crystal  space group  method  remark  calculated smallest direct gap [eV]
BaScLiSSe$_2$  Cmcm  rSCAN  -  1.858
InAl$_3$As$_3$Sb  Amm2  DFT-PBEsol  -  0.482
Cd4STe3  P3m1  GAM  -  0.260
AgTaI6  C2/m  PBE0  doubtful  1.579